NiAuF [Pmn2₁] was studied in r²SCAN, where its maximum local spin magnetic moment μ_spin within a sphere equals 1.38 μ_B, its average spin splitting in the highest 1 eV of occupied states equals 0.036 eV, its average spin splitting within 1 eV above the conduction band minimum equals 0.076 eV, its maximum current spin polarization equals 17 % and its energy difference E_non-AM − E_AM between the most stable non-altermagnetic and altermagnetic orders equals 16 meV per magnetic atom.
Na4Y3NpTe8 [R-3m] was studied in r2SCAN+rVV10, where its maximum local spin magnetic moment μ_spin within a sphere equals 3.83 μ_B.
Within r2SCAN+U+rVV10, Rb3AgCo2Cl8 [P-3m1] is found to have a maximum local spin magnetic moment μ_spin within a sphere of 2.55 μ_B.
Cr₄RuIr₃ [I4/mmm] was studied in r²SCAN, where its maximum local spin magnetic moment μ_spin within a sphere equals 2.63 μ_B and its energy difference E_non-AM − E_AM between the most stable non-altermagnetic and altermagnetic orders equals -39 meV per magnetic atom.
Within r2SCAN+U, CaMnIn4O8 [R3m] is found to have a maximum local spin magnetic moment μ_spin within a sphere of 4.22 μ_B.
Within r2SCAN+U, ordered Ba₀.₅Sr₀.₅Ni₂V₂O₈ [I4̄c2] is found to have a maximum local spin magnetic moment μ_spin within a sphere of 1.68 μ_B, an average spin splitting in the highest 1 eV of occupied states of 0.015 eV, an average spin splitting within 1 eV above the conduction band minimum of 0.017 eV and an energy difference E_non-AM − E_AM between the most stable non-altermagnetic and altermagnetic orders of 0.0 meV per magnetic atom.
FeIr₂Al₈ [Immm] was studied in r²SCAN, where its maximum local spin magnetic moment μ_spin within a sphere equals 1.88 μ_B.
ScFe₂Ga₂C [P4/mmm] was studied in r²SCAN, where its maximum local spin magnetic moment μ_spin within a sphere equals 1.95 μ_B and its energy difference E_non-AM − E_AM between the most stable non-altermagnetic and altermagnetic orders equals -39 meV per magnetic atom.
Within r²SCAN, LiSr₃RuO₆ [R3̄c] is found to have a maximum local spin magnetic moment μ_spin within a sphere of 1.57 μ_B, an average spin splitting in the highest 1 eV of occupied states of 0.009 eV, an average spin splitting within 1 eV above the conduction band minimum of 0.006 eV and an energy difference E_non-AM − E_AM between the most stable non-altermagnetic and altermagnetic orders of 8.1 meV per magnetic atom.
Within r²SCAN, CoNiZnAl [F-43m] is found to have a maximum local spin magnetic moment μ_spin within a sphere of 1.21 μ_B.
Sr₃Ce₂PuAs₆ [C2/m] was studied in r2SCAN+rVV10, where its maximum local spin magnetic moment μ_spin within a sphere equals 4.40 μ_B.
Within r²SCAN, Pt₂FeGa [P4/mmm] is found to have a maximum local spin magnetic moment μ_spin within a sphere of 3.18 μ_B.
Within r2SCAN+rVV10, CoIn₂Se₄ [I4̄2m] is found to have a maximum local spin magnetic moment μ_spin within a sphere of 2.36 μ_B.
Y3In3USe8 [R-3m] was studied in r2SCAN+rVV10, where its maximum local spin magnetic moment μ_spin within a sphere equals 2.01 μ_B.
Within r2SCAN+rVV10, GdHBrF [R3̄m] is found to have a maximum local spin magnetic moment μ_spin within a sphere of 6.85 μ_B.
Within r²SCAN, CeCr₄Al₈ [I4/mmm] is found to have a maximum local spin magnetic moment μ_spin within a sphere of 2.95 μ_B.